Relaxed structures from a DFT study of the reaction O-H* + MoO2Cl2 → O-MoO2Cl* + HCl (first ligand exchange) on hydroxylated monoclinic HfO2(-111), with 2.3 terminal OH, 2.3 bridging OH and 2.3 H2O per nm²

They can include metastable forms, forms that only their symmetry keeps from distorting, and reference structures, such as a clean host or a free molecule. Many lattices were held, and may come from another functional. Learned potentials proposed many of the starting structures, and made any amorphous part.

A slab (2 Cl, 24 H, 36 Hf, 1 Mo and 86 O atoms), relaxed in r2SCAN+rVV10 with the first 54 atoms held:
149
Lattice="11.8704 0 0 -4.9449 11.0328 0 0 0 27.5" pbc="T T F"
H 5.781 0.335 6.001
H 0.175 4.016 6.001
H 6.436 7.677 6
H 2.74 1.61 6.149
H 3.403 8.965 6.148
O 3.085 2.509 6.249
H 2.27 3.106 6.204
H 9.008 5.277 6.155
H 8.532 6.772 6.205
O 3.746 9.864 6.249
H 2.931 10.46 6.204
O -2.521 6.178 6.25
O 6.57 0.337 6.549
O 7.226 7.679 6.548
O 0.965 4.016 6.55
H 7.351 2.435 6.778
H 1.745 6.111 6.779
H -3.86 9.795 6.774
O 7.866 3.129 7.224
O 2.26 6.805 7.224
O -3.345 10.486 7.223
O 10.631 0.476 7.784
O 5.025 4.154 7.785
O -0.58 7.831 7.784
O 4.208 0.469 7.934
O -1.397 4.146 7.936
O 4.867 7.824 7.935
Hf 9.511 2.274 8.338
Hf 3.906 5.952 8.338
Hf -1.699 9.63 8.337
Hf 3.778 2.548 8.42
Hf -1.828 6.225 8.42
Hf 4.438 9.903 8.42
O 8.237 0.675 8.486
O 2.632 4.353 8.487
O -2.974 8.031 8.483
Hf 6.253 0.118 8.597
O 1.75 1.951 8.561
Hf 0.649 3.796 8.598
O 8.016 5.628 8.565
Hf 6.913 7.473 8.598
O 2.41 9.307 8.561
Hf 0.501 0.396 8.899
Hf 6.766 4.074 8.9
Hf 1.161 7.751 8.899
O 5.815 2.093 9.198
O 0.21 5.771 9.199
O 6.476 9.449 9.198
O -0.583 2.231 9.48
O 5.682 5.909 9.48
O 0.077 9.586 9.479
O 8.479 3.11 9.806
O 2.873 6.789 9.806
O -2.731 10.466 9.805
O 4.414 10.222 10.448
O 3.736 2.847 10.462
O -1.854 6.552 10.452
O 6.616 0.181 10.839
O 1.015 3.845 10.831
O 7.286 7.529 10.841
O 0.205 0.296 11.018
O 6.469 3.969 11.021
O 0.857 7.642 11.027
Hf 5.452 2.002 11.354
Hf -0.137 5.672 11.35
Hf 6.13 9.355 11.353
O -1.411 4.088 11.533
O 4.205 0.412 11.592
Hf -0.275 2.301 11.597
Hf 5.996 5.983 11.618
O 4.866 7.77 11.562
Hf 0.402 9.653 11.641
O 9.644 1.693 11.844
Hf 8.512 3.507 11.798
O 4.045 5.359 11.815
Hf 2.905 7.165 11.801
Hf -2.689 10.853 11.818
O -1.549 9.041 11.876
Hf 8.394 0.093 12.021
Hf 2.786 3.783 12.048
Hf -2.815 7.45 12.038
O 2.447 9.17 12.343
O 1.743 1.819 12.382
O 8.021 5.496 12.377
O 7.224 1.952 12.586
O 1.637 5.602 12.569
O -3.955 9.318 12.566
O -1.152 6.482 12.939
O 5.151 10.247 12.923
O 4.508 2.914 12.952
O -0.244 2.761 13.611
O 6.026 6.365 13.63
O 0.47 10.051 13.649
O 8.818 3.581 13.918
O 3.284 7.24 13.906
O -2.324 11.021 14.012
O 8.035 0.007 14.161
O 2.436 3.685 14.198
O -3.185 7.366 14.178
Hf 1.41 1.753 14.49
Hf 7.749 5.42 14.511
O 0.845 7.485 14.504
Hf 2.176 9.025 14.478
O 0.198 0.168 14.67
Hf 7.573 1.984 14.707
Hf 2.012 5.706 14.783
Hf -3.6 9.362 14.77
O 6.503 3.834 14.874
O 6.3 8.796 14.945
O 5.577 1.431 14.979
Hf 4.497 3.31 14.985
Hf -1.106 6.924 14.955
Hf 5.125 10.606 14.955
Hf -1.294 3.544 15.11
O 0.087 5.102 15.149
Hf 5 7.216 15.125
Hf -0.563 10.813 15.191
O 9.544 1.675 15.449
O 4.079 5.286 15.412
O -1.567 8.952 15.365
O -2.379 5.317 15.619
O 3.923 9.016 15.599
O 3.075 1.766 15.825
O 1.123 9.807 16.11
O 0.23 2.507 16.167
O 6.671 6.352 16.184
O 2.114 6.672 16.622
H 7.194 7.011 16.665
H 0.762 3.017 16.818
O -3.855 9.346 16.818
O 7.268 1.859 16.914
H 1.519 10.165 16.91
H 0.658 6.955 17.012
O -0.345 7.186 17.043
H 11.164 0.658 17.136
O 4.939 2.942 17.143
H 6.707 10.2 17.14
O 5.876 10.783 17.064
H 6.383 2.285 17.175
H -0.36 8.145 17.181
H 2.573 6.155 17.296
O 4.191 0.09 17.352
H -3.097 9.463 17.399
H 7.959 2.05 17.555
H 4.918 3.758 17.66
Mo 3.302 1.548 17.813
Cl 2.247 3.858 17.956
O 1.785 0.951 18.228
Cl 4.227 1.905 19.882

A slab (2 Cl, 24 H, 36 Hf, 1 Mo and 86 O atoms), relaxed in r2SCAN+rVV10 with the first 54 atoms held:
149
Lattice="11.8704 0 0 -4.9449 11.0328 0 0 0 27.5" pbc="T T F"
H 5.781 0.335 6.001
H 0.175 4.016 6.001
H 6.436 7.677 6
H 2.74 1.61 6.149
H 3.403 8.965 6.148
O 3.085 2.509 6.249
H 2.27 3.106 6.204
H 9.008 5.277 6.155
H 8.532 6.772 6.205
O 3.746 9.864 6.249
H 2.931 10.46 6.204
O -2.521 6.178 6.25
O 6.57 0.337 6.549
O 7.226 7.679 6.548
O 0.965 4.016 6.55
H 7.351 2.435 6.778
H 1.745 6.111 6.779
H -3.86 9.795 6.774
O 7.866 3.129 7.224
O 2.26 6.805 7.224
O -3.345 10.486 7.223
O 10.631 0.476 7.784
O 5.025 4.154 7.785
O -0.58 7.831 7.784
O 4.208 0.469 7.934
O -1.397 4.146 7.936
O 4.867 7.824 7.935
Hf 9.511 2.274 8.338
Hf 3.906 5.952 8.338
Hf -1.699 9.63 8.337
Hf 3.778 2.548 8.42
Hf -1.828 6.225 8.42
Hf 4.438 9.903 8.42
O 8.237 0.675 8.486
O 2.632 4.353 8.487
O -2.974 8.031 8.483
Hf 6.253 0.118 8.597
O 1.75 1.951 8.561
Hf 0.649 3.796 8.598
O 8.016 5.628 8.565
Hf 6.913 7.473 8.598
O 2.41 9.307 8.561
Hf 0.501 0.396 8.899
Hf 6.766 4.074 8.9
Hf 1.161 7.751 8.899
O 5.815 2.093 9.198
O 0.21 5.771 9.199
O 6.476 9.449 9.198
O -0.583 2.231 9.48
O 5.682 5.909 9.48
O 0.077 9.586 9.479
O 8.479 3.11 9.806
O 2.873 6.789 9.806
O -2.731 10.466 9.805
O 3.736 2.838 10.447
O -1.857 6.555 10.447
O 4.414 10.214 10.451
O 6.622 0.175 10.831
O 1.005 3.831 10.826
O 7.284 7.546 10.851
O 0.2 0.29 11.014
O 6.464 3.965 11.031
O 0.859 7.649 11.019
Hf 5.463 1.992 11.333
Hf -0.145 5.676 11.342
Hf 6.132 9.356 11.358
O 4.211 0.404 11.578
Hf -0.283 2.289 11.607
O -1.41 4.088 11.565
O 4.866 7.766 11.56
Hf 0.404 9.648 11.62
Hf 5.997 5.995 11.663
O 9.631 1.686 11.828
Hf 8.504 3.503 11.797
O 4.055 5.343 11.843
Hf 2.92 7.16 11.81
Hf -2.688 10.86 11.813
O -1.547 9.059 11.874
Hf 8.395 0.087 12.024
Hf 2.77 3.772 12.009
Hf -2.816 7.47 12.039
O 8.041 5.501 12.349
O 2.441 9.163 12.34
O 1.738 1.804 12.379
O 1.637 5.613 12.53
O 7.21 1.935 12.598
O -3.947 9.342 12.586
O 4.472 2.833 12.921
O -1.118 6.554 12.911
O 5.14 10.228 12.935
O -0.273 2.672 13.627
O 0.482 10.048 13.649
O 6.049 6.413 13.665
O 8.824 3.56 13.911
O 3.279 7.258 13.949
O 2.652 0.03 14.07
O 2.396 3.66 14.123
O 8.011 0.02 14.159
O -3.17 7.371 14.162
Hf 1.413 1.758 14.504
Hf 7.753 5.422 14.478
Hf 2.199 9.026 14.47
O 0.187 0.183 14.631
Hf 7.559 1.991 14.713
O 6.462 3.814 14.659
Hf 1.992 5.662 14.745
O 0.889 7.469 14.672
Hf -3.609 9.375 14.804
Hf 4.489 3.36 14.879
O 0.017 5.055 14.915
Hf -1.12 6.882 14.937
Hf 5.128 10.617 14.965
Hf -1.32 3.532 15.103
O 6.324 8.817 15.066
O 4.037 5.279 15.25
Hf -0.556 10.711 15.19
O 5.587 1.434 15.269
Hf 5.003 7.234 15.285
O -1.55 8.906 15.36
O 9.519 1.64 15.466
O 9.494 5.299 15.606
O 3.904 9.059 15.591
O 3.104 1.961 15.9
O 6.761 6.254 16.094
O 0.286 2.593 16.207
O 1.128 9.761 16.156
H 0.808 3.217 16.737
O 1.752 5.578 16.791
O -3.673 9.855 16.786
O 7.541 2.787 16.853
H 6.931 6.273 17.039
H 1.537 10.081 16.965
H 6.638 3.086 17.115
O 4.851 3.413 17.106
H 0.463 6.387 17.097
O -0.401 6.945 17.065
H 6.775 10.406 17.147
O 5.864 10.857 17.074
H 11.012 0.77 17.154
H -0.118 7.859 17.216
H 2.522 5.859 17.316
O -1.027 11.003 17.332
H -2.916 9.78 17.373
H 4.627 4.288 17.481
H 7.883 2.248 17.578
Mo 3.865 1.7 17.667
Cl 4.463 6.925 17.764
O 2.579 2.01 18.687
Cl 5.659 1.538 19.175

A slab (2 Cl, 24 H, 36 Hf, 1 Mo and 86 O atoms), relaxed in r2SCAN+rVV10 with the first 54 atoms held:
149
Lattice="11.8704 0 0 -4.9449 11.0328 0 0 0 27.5" pbc="T T F"
H 5.781 0.335 6.001
H 0.175 4.016 6.001
H 6.436 7.677 6
H 2.74 1.61 6.149
H 3.403 8.965 6.148
O 3.085 2.509 6.249
H 2.27 3.106 6.204
H 9.008 5.277 6.155
H 8.532 6.772 6.205
O 3.746 9.864 6.249
H 2.931 10.46 6.204
O -2.521 6.178 6.25
O 6.57 0.337 6.549
O 7.226 7.679 6.548
O 0.965 4.016 6.55
H 7.351 2.435 6.778
H 1.745 6.111 6.779
H -3.86 9.795 6.774
O 7.866 3.129 7.224
O 2.26 6.805 7.224
O -3.345 10.486 7.223
O 10.631 0.476 7.784
O 5.025 4.154 7.785
O -0.58 7.831 7.784
O 4.208 0.469 7.934
O -1.397 4.146 7.936
O 4.867 7.824 7.935
Hf 9.511 2.274 8.338
Hf 3.906 5.952 8.338
Hf -1.699 9.63 8.337
Hf 3.778 2.548 8.42
Hf -1.828 6.225 8.42
Hf 4.438 9.903 8.42
O 8.237 0.675 8.486
O 2.632 4.353 8.487
O -2.974 8.031 8.483
Hf 6.253 0.118 8.597
O 1.75 1.951 8.561
Hf 0.649 3.796 8.598
O 8.016 5.628 8.565
Hf 6.913 7.473 8.598
O 2.41 9.307 8.561
Hf 0.501 0.396 8.899
Hf 6.766 4.074 8.9
Hf 1.161 7.751 8.899
O 5.815 2.093 9.198
O 0.21 5.771 9.199
O 6.476 9.449 9.198
O -0.583 2.231 9.48
O 5.682 5.909 9.48
O 0.077 9.586 9.479
O 8.479 3.11 9.806
O 2.873 6.789 9.806
O -2.731 10.466 9.805
O -1.859 6.549 10.45
O 3.742 2.854 10.457
O 4.414 10.222 10.451
O 6.621 0.182 10.842
O 1.013 3.84 10.829
O 7.284 7.529 10.836
O 0.203 0.294 11.021
O 6.469 3.966 11.024
O 0.859 7.65 11.025
Hf 5.457 1.998 11.348
Hf -0.139 5.677 11.348
Hf 6.13 9.351 11.354
O 4.202 0.414 11.577
Hf -0.272 2.298 11.607
O -1.407 4.088 11.551
Hf 5.998 5.984 11.616
O 4.864 7.766 11.554
Hf 0.397 9.66 11.644
O 9.644 1.686 11.846
Hf 8.515 3.502 11.799
O 4.052 5.357 11.834
Hf 2.906 7.167 11.805
Hf -2.693 10.851 11.814
O -1.552 9.047 11.863
Hf 8.398 0.087 12.029
Hf 2.779 3.785 12.035
Hf -2.816 7.458 12.036
O 1.753 1.819 12.376
O 8.026 5.495 12.369
O 2.439 9.171 12.352
O 1.635 5.613 12.548
O 7.226 1.949 12.599
O -3.961 9.31 12.567
O 4.498 2.884 12.944
O -1.136 6.526 12.927
O 5.141 10.215 12.937
O -0.243 2.724 13.623
O 6.044 6.405 13.624
O 0.465 10.072 13.654
O 8.839 3.58 13.918
O 3.27 7.253 13.924
O -2.331 10.996 13.989
O 8.046 0.012 14.177
O 2.425 3.694 14.174
O -3.183 7.364 14.181
Hf 1.444 1.738 14.487
Hf 7.764 5.418 14.499
Hf 2.165 9.049 14.482
O 0.187 0.174 14.627
O 0.868 7.491 14.613
Hf 7.582 1.992 14.714
O 6.495 3.837 14.811
Hf 2.003 5.691 14.785
Hf -3.593 9.373 14.777
Hf 4.496 3.32 14.947
O 0.042 5.094 15.021
Hf -1.117 6.918 14.952
O 6.318 8.808 15.035
Hf 5.134 10.6 14.97
O 5.633 1.432 15.084
Hf -1.283 3.54 15.108
Hf 5.016 7.212 15.131
Hf -0.597 10.829 15.206
O -1.554 8.944 15.346
O 4.064 5.309 15.365
O 9.541 1.669 15.481
O 9.484 5.306 15.634
O 3.905 8.997 15.623
O 3.168 1.75 15.72
O 6.678 6.288 16.148
O 1.097 9.815 16.144
O 0.288 2.524 16.174
O 1.855 6.023 16.795
H 7.158 6.778 16.824
O -3.728 9.679 16.805
H 0.8 2.817 16.944
H 1.508 10.186 16.93
O 7.339 2.188 16.974
H 11.071 0.749 17.097
H 0.507 6.647 17.124
O -0.419 7.094 17.071
H 6.789 10.356 17.131
O 5.888 10.84 17.068
H 6.51 2.64 17.248
O 4.717 3.171 17.153
H -0.248 8.041 17.182
H -2.931 9.773 17.338
O 3.955 0.047 17.352
H 2.587 5.973 17.423
H 8.043 2.373 17.604
Mo 3.724 1.763 17.789
H 4.675 4.728 17.903
O 2.139 2.159 18.244
Cl 4.567 5.849 18.6
Cl 4.836 1.705 19.797

A slab (2 Cl, 24 H, 36 Hf, 1 Mo and 86 O atoms), relaxed in r2SCAN+rVV10 with the first 54 atoms held:
149
Lattice="11.8704 0 0 -4.9449 11.0328 0 0 0 27.5" pbc="T T F"
H 5.781 0.335 6.001
H 0.175 4.016 6.001
H 6.436 7.677 6
H 2.74 1.61 6.149
H 3.403 8.965 6.148
O 3.085 2.509 6.249
H 2.27 3.106 6.204
H 9.008 5.277 6.155
H 8.532 6.772 6.205
O 3.746 9.864 6.249
H 2.931 10.46 6.204
O -2.521 6.178 6.25
O 6.57 0.337 6.549
O 7.226 7.679 6.548
O 0.965 4.016 6.55
H 7.351 2.435 6.778
H 1.745 6.111 6.779
H -3.86 9.795 6.774
O 7.866 3.129 7.224
O 2.26 6.805 7.224
O -3.345 10.486 7.223
O 10.631 0.476 7.784
O 5.025 4.154 7.785
O -0.58 7.831 7.784
O 4.208 0.469 7.934
O -1.397 4.146 7.936
O 4.867 7.824 7.935
Hf 9.511 2.274 8.338
Hf 3.906 5.952 8.338
Hf -1.699 9.63 8.337
Hf 3.778 2.548 8.42
Hf -1.828 6.225 8.42
Hf 4.438 9.903 8.42
O 8.237 0.675 8.486
O 2.632 4.353 8.487
O -2.974 8.031 8.483
Hf 6.253 0.118 8.597
O 1.75 1.951 8.561
Hf 0.649 3.796 8.598
O 8.016 5.628 8.565
Hf 6.913 7.473 8.598
O 2.41 9.307 8.561
Hf 0.501 0.396 8.899
Hf 6.766 4.074 8.9
Hf 1.161 7.751 8.899
O 5.815 2.093 9.198
O 0.21 5.771 9.199
O 6.476 9.449 9.198
O -0.583 2.231 9.48
O 5.682 5.909 9.48
O 0.077 9.586 9.479
O 8.479 3.11 9.806
O 2.873 6.789 9.806
O -2.731 10.466 9.805
O 3.753 2.866 10.448
O -1.869 6.526 10.461
O 4.411 10.228 10.452
O 6.625 0.174 10.841
O 1.01 3.858 10.839
O 7.28 7.522 10.831
O 0.197 0.287 11.027
O 6.47 3.973 11.018
O 0.864 7.647 11.021
Hf 6.128 9.35 11.35
Hf 5.47 2 11.354
Hf -0.153 5.68 11.355
O 4.854 7.766 11.535
O 4.206 0.415 11.564
Hf -0.258 2.298 11.642
O -1.4 4.09 11.592
Hf 5.99 5.978 11.597
Hf 0.39 9.66 11.618
Hf 8.522 3.498 11.818
O 4.038 5.371 11.842
Hf 2.907 7.185 11.799
O -1.56 9.036 11.814
Hf -2.7 10.842 11.801
O 9.662 1.686 11.875
Hf 8.395 0.094 12.038
Hf 2.789 3.771 12.022
Hf -2.819 7.461 12.048
O 1.787 1.815 12.343
O 8.008 5.496 12.382
O 2.416 9.174 12.378
O 7.255 1.962 12.566
O 1.619 5.629 12.587
O -3.968 9.28 12.569
O 4.493 2.896 12.923
O 5.114 10.16 12.938
O -1.098 6.592 12.952
O -0.191 2.695 13.649
O 6.019 6.434 13.611
O 0.42 10.039 13.63
O 3.212 7.258 13.919
O -2.322 10.918 13.906
O 8.885 3.664 14.012
O 8.026 0.011 14.177
O 2.429 3.684 14.161
O -3.171 7.363 14.197
O 0.184 0.13 14.505
Hf 1.515 1.67 14.478
Hf 7.675 5.43 14.49
Hf 2.143 9.098 14.512
O 6.466 3.843 14.68
Hf 1.968 5.662 14.709
Hf 7.609 2.005 14.77
Hf -3.594 9.384 14.783
O 5.636 1.44 14.936
O 0.897 7.511 14.876
Hf 4.464 3.25 14.955
O -0.028 5.109 14.98
Hf -1.108 6.987 14.986
Hf 5.158 10.602 14.955
Hf 4.971 7.221 15.11
O 6.351 8.779 15.146
Hf -0.605 10.892 15.124
Hf -1.224 3.458 15.191
O 9.642 1.598 15.367
O -1.527 8.963 15.413
O 3.938 5.351 15.451
O 3.262 1.661 15.599
O 3.887 8.994 15.618
O 9.34 5.445 15.822
O 0.462 2.453 16.11
O 6.497 6.187 16.166
O 1.067 10.033 16.184
O -3.495 10.347 16.622
H 1.59 10.7 16.657
O 7.344 1.953 16.818
H 7.027 6.698 16.817
H 0.857 2.811 16.91
O 1.661 5.544 16.916
H 6.923 10.63 17.011
O 5.919 10.861 17.043
H 6.038 2.823 17.142
O 5.214 3.414 17.068
H 5.566 4.317 17.147
O -0.67 6.619 17.145
H 10.849 0.787 17.181
H 0.775 5.967 17.176
H -3.035 9.831 17.297
H 8.103 2.066 17.398
O -1.414 3.771 17.352
H 2.35 5.739 17.559
H -0.695 7.436 17.661
Mo -2.309 5.225 17.811
Cl -3.36 7.538 17.959
O 8.041 4.626 18.21
Cl -1.399 5.579 19.888

A slab (2 Cl, 24 H, 36 Hf, 1 Mo and 86 O atoms), relaxed in r2SCAN+rVV10 with the first 54 atoms held:
149
Lattice="11.8704 0 0 -4.9449 11.0328 0 0 0 27.5" pbc="T T F"
H 5.781 0.335 6.001
H 0.175 4.016 6.001
H 6.436 7.677 6
H 2.74 1.61 6.149
H 3.403 8.965 6.148
O 3.085 2.509 6.249
H 2.27 3.106 6.204
H 9.008 5.277 6.155
H 8.532 6.772 6.205
O 3.746 9.864 6.249
H 2.931 10.46 6.204
O -2.521 6.178 6.25
O 6.57 0.337 6.549
O 7.226 7.679 6.548
O 0.965 4.016 6.55
H 7.351 2.435 6.778
H 1.745 6.111 6.779
H -3.86 9.795 6.774
O 7.866 3.129 7.224
O 2.26 6.805 7.224
O -3.345 10.486 7.223
O 10.631 0.476 7.784
O 5.025 4.154 7.785
O -0.58 7.831 7.784
O 4.208 0.469 7.934
O -1.397 4.146 7.936
O 4.867 7.824 7.935
Hf 9.511 2.274 8.338
Hf 3.906 5.952 8.338
Hf -1.699 9.63 8.337
Hf 3.778 2.548 8.42
Hf -1.828 6.225 8.42
Hf 4.438 9.903 8.42
O 8.237 0.675 8.486
O 2.632 4.353 8.487
O -2.974 8.031 8.483
Hf 6.253 0.118 8.597
O 1.75 1.951 8.561
Hf 0.649 3.796 8.598
O 8.016 5.628 8.565
Hf 6.913 7.473 8.598
O 2.41 9.307 8.561
Hf 0.501 0.396 8.899
Hf 6.766 4.074 8.9
Hf 1.161 7.751 8.899
O 5.815 2.093 9.198
O 0.21 5.771 9.199
O 6.476 9.449 9.198
O -0.583 2.231 9.48
O 5.682 5.909 9.48
O 0.077 9.586 9.479
O 8.479 3.11 9.806
O 2.873 6.789 9.806
O -2.731 10.466 9.805
O -1.855 6.537 10.448
O 3.747 2.867 10.453
O 4.398 10.201 10.461
O 6.62 0.163 10.832
O 1.018 3.848 10.841
O 7.276 7.538 10.838
O 0.204 0.291 11.021
O 6.462 3.967 11.028
O 0.867 7.651 11.019
Hf 6.116 9.354 11.347
Hf 5.467 1.996 11.351
Hf -0.134 5.675 11.352
O 4.2 0.409 11.546
Hf -0.271 2.301 11.619
O -1.399 4.094 11.578
Hf 6.003 5.979 11.649
O 4.864 7.769 11.586
Hf 0.389 9.652 11.605
O 9.646 1.679 11.81
Hf 8.508 3.488 11.8
Hf 2.915 7.173 11.82
O -1.569 9.051 11.835
Hf -2.695 10.865 11.798
O 4.055 5.36 11.871
Hf 8.385 0.103 12.042
Hf 2.79 3.769 12.038
Hf -2.815 7.452 12.018
O 8.047 5.495 12.348
O 1.756 1.817 12.384
O 2.412 9.168 12.391
O 7.239 1.926 12.564
O 1.645 5.634 12.569
O -3.984 9.309 12.587
O 4.459 2.813 12.941
O -1.1 6.599 12.913
O 5.172 10.266 12.948
O -0.252 2.65 13.632
O 0.422 10.085 13.62
O 6.057 6.39 13.655
O 8.874 3.556 13.907
O -2.385 10.931 13.92
O 3.27 7.31 13.996
O 8.034 0.01 14.186
O 2.429 3.686 14.176
O -3.17 7.361 14.158
Hf 1.478 1.736 14.523
O 6.442 3.812 14.521
Hf 7.763 5.356 14.479
Hf 2.11 9.092 14.516
Hf -3.62 9.34 14.702
Hf 7.614 2.025 14.775
Hf 1.991 5.667 14.772
O 0.879 7.506 14.766
O 0.247 0.147 14.912
O 0.004 5.104 14.864
Hf -1.144 6.912 14.943
Hf 4.49 3.25 14.964
O 6.272 8.787 14.998
Hf 5.145 10.635 14.959
O 5.685 1.429 15.135
Hf -1.273 3.525 15.117
Hf -0.618 10.891 15.108
Hf 5.017 7.17 15.209
O 9.673 1.588 15.42
O 4.017 5.3 15.425
O -1.651 9.019 15.46
O 3.23 1.635 15.619
O -2.356 5.33 15.595
O 3.8 9.091 15.778
O 6.707 6.131 16.114
O 0.409 2.705 16.18
O 0.924 9.885 16.171
O 7.693 2.933 16.643
H 0.921 3.424 16.599
O 1.633 5.37 16.803
H 1.455 10.375 16.83
H 7.106 6.49 16.912
O -3.877 9.197 16.936
H 6.25 3.241 17.026
O 5.252 3.5 17.051
H 0.339 6.324 17.143
O -0.445 6.963 17.087
H 5.264 4.462 17.166
H -0.041 7.84 17.198
H 7.151 9.644 17.219
O 5.615 10.355 17.173
H 8.172 2.424 17.308
H 2.385 5.455 17.398
O 5.012 7.568 17.405
H -3.152 9.399 17.537
H 10.566 0.173 17.633
Mo 4.238 9.028 18.004
Cl 7.894 0.123 18.073
Cl 2.239 8.038 18.579
O 4.934 9.247 19.509

A slab (2 Cl, 24 H, 36 Hf, 1 Mo and 86 O atoms), relaxed in r2SCAN+rVV10 with the first 54 atoms held:
149
Lattice="11.8704 0 0 -4.9449 11.0328 0 0 0 27.5" pbc="T T F"
H 5.781 0.335 6.001
H 0.175 4.016 6.001
H 6.436 7.677 6
H 2.74 1.61 6.149
H 3.403 8.965 6.148
O 3.085 2.509 6.249
H 2.27 3.106 6.204
H 9.008 5.277 6.155
H 8.532 6.772 6.205
O 3.746 9.864 6.249
H 2.931 10.46 6.204
O -2.521 6.178 6.25
O 6.57 0.337 6.549
O 7.226 7.679 6.548
O 0.965 4.016 6.55
H 7.351 2.435 6.778
H 1.745 6.111 6.779
H -3.86 9.795 6.774
O 7.866 3.129 7.224
O 2.26 6.805 7.224
O -3.345 10.486 7.223
O 10.631 0.476 7.784
O 5.025 4.154 7.785
O -0.58 7.831 7.784
O 4.208 0.469 7.934
O -1.397 4.146 7.936
O 4.867 7.824 7.935
Hf 9.511 2.274 8.338
Hf 3.906 5.952 8.338
Hf -1.699 9.63 8.337
Hf 3.778 2.548 8.42
Hf -1.828 6.225 8.42
Hf 4.438 9.903 8.42
O 8.237 0.675 8.486
O 2.632 4.353 8.487
O -2.974 8.031 8.483
Hf 6.253 0.118 8.597
O 1.75 1.951 8.561
Hf 0.649 3.796 8.598
O 8.016 5.628 8.565
Hf 6.913 7.473 8.598
O 2.41 9.307 8.561
Hf 0.501 0.396 8.899
Hf 6.766 4.074 8.9
Hf 1.161 7.751 8.899
O 5.815 2.093 9.198
O 0.21 5.771 9.199
O 6.476 9.449 9.198
O -0.583 2.231 9.48
O 5.682 5.909 9.48
O 0.077 9.586 9.479
O 8.479 3.11 9.806
O 2.873 6.789 9.806
O -2.731 10.466 9.805
O 3.754 2.866 10.448
O -1.868 6.526 10.462
O 4.411 10.228 10.452
O 6.626 0.173 10.841
O 1.01 3.858 10.839
O 7.281 7.523 10.831
O 0.197 0.287 11.027
O 6.47 3.973 11.018
O 0.864 7.647 11.021
Hf 6.128 9.35 11.35
Hf 5.47 2 11.354
Hf -0.153 5.68 11.355
O 4.854 7.766 11.533
O 4.206 0.415 11.562
Hf -0.258 2.298 11.641
O -1.4 4.09 11.591
Hf 5.99 5.978 11.597
Hf 0.39 9.661 11.618
Hf 8.521 3.498 11.818
O 4.038 5.371 11.844
Hf 2.907 7.185 11.798
O -1.56 9.037 11.815
Hf -2.7 10.842 11.801
O 9.662 1.686 11.875
Hf 8.395 0.095 12.038
Hf 2.789 3.771 12.021
Hf -2.819 7.46 12.048
O 1.786 1.815 12.342
O 8.009 5.496 12.381
O 2.416 9.174 12.378
O 7.256 1.962 12.566
O 1.619 5.63 12.586
O -3.968 9.279 12.57
O 4.491 2.891 12.923
O 5.114 10.159 12.939
O -1.098 6.591 12.952
O -0.191 2.695 13.649
O 6.021 6.437 13.61
O 0.421 10.043 13.63
O 3.214 7.259 13.918
O -2.322 10.918 13.906
O 8.886 3.665 14.012
O 8.026 0.011 14.178
O 2.43 3.685 14.161
O -3.17 7.362 14.198
O 0.185 0.13 14.506
Hf 1.516 1.671 14.478
Hf 7.675 5.43 14.489
Hf 2.144 9.098 14.511
O 6.463 3.845 14.669
Hf 1.968 5.662 14.706
Hf 7.61 2.007 14.77
Hf -3.594 9.384 14.783
O 5.64 1.441 14.947
O 0.898 7.511 14.874
Hf 4.465 3.251 14.955
O -0.029 5.109 14.98
Hf -1.108 6.987 14.986
Hf 5.159 10.602 14.955
Hf 4.972 7.221 15.11
O 6.352 8.779 15.148
Hf -0.605 10.894 15.125
Hf -1.224 3.457 15.191
O 9.644 1.596 15.365
O 3.938 5.353 15.45
O -1.526 8.964 15.412
O 3.263 1.661 15.599
O 3.886 8.993 15.62
O 9.339 5.443 15.826
O 0.464 2.454 16.11
O 6.496 6.185 16.168
O 1.065 10.028 16.184
O -3.494 10.348 16.623
H 1.589 10.683 16.67
O 7.357 1.998 16.818
H 7.027 6.695 16.818
H 0.861 2.816 16.907
O 1.662 5.533 16.914
H 6.923 10.632 17.012
O 5.919 10.861 17.044
H 6.049 2.847 17.139
O 5.216 3.428 17.064
H 5.556 4.337 17.137
O -0.666 6.618 17.144
H 10.845 0.786 17.185
H 0.778 5.962 17.175
H -3.035 9.831 17.297
H 8.115 2.118 17.399
O -1.419 3.762 17.351
H 2.358 5.737 17.547
H -0.687 7.433 17.662
Mo -2.304 5.222 17.813
Cl -3.357 7.536 17.961
O 8.049 4.628 18.23
Cl -1.374 5.572 19.881
